When NaLaPb2O6 (I-42m) (cell parameters taken from NaLaTi2O6) is calculated with PBE, the hole mass (harmonic mean over directions) is 0.565 m_e.